{"compound": "amorphous Ga-Zn-O with Ga:Zn = 1:5", "system": "O atom (bonded to 4 Zn at 1.93 to 2.09 Å), quenched structure 7, no defects", "method": "LAK on r²SCAN geometries", "remark": "such values missed their lab check; a learned potential made the glass", "¹⁷O quadrupolar coupling constant C_Q [MHz]": 2.28}